orthorhombic InBiSe [Pnma, no. 62]
functional: r2SCAN with spin-orbit coupling
signed inversion gap at the r2SCAN level (positive if normal, negative if inverted): 0.81 eV

Sb3TeS2 [P-3m1]
functional: r2SCAN with spin-orbit coupling
signed inversion gap at the r2SCAN level (positive if normal, negative if inverted): -0.40 eV

orthorhombic Ga$_{2}$SrTe$_{4}$ [Cccm, no. 66]
functional: r2SCAN with spin-orbit coupling
signed inversion gap at the r2SCAN level (positive if normal, negative if inverted): 1.09 eV

CaZn2As2 [P-3m1]
functional: r2SCAN with spin-orbit coupling
signed inversion gap at the r2SCAN level (positive if normal, negative if inverted): 0.81 eV